orthorhombic Sr2Ca2SO3 in Imm2, orthorhombic was studied in DFT-HSE06 (remark: doubtful: the cell and its end members may not have kept one structure), where its energy relative to the composition-weighted average of SrCaO2 and SrCaS2 in their I41/amd forms equals 173.3 meV atom⁻¹.
Sr2Ca2S3O in Imm2 was studied in DFT-PBEsol (remark: doubtful: the cell and its end members may not have kept one structure), where its energy relative to the composition-weighted average of SrCaO2 and SrCaS2 in their I41/amd forms equals 108.5 meV atom⁻¹.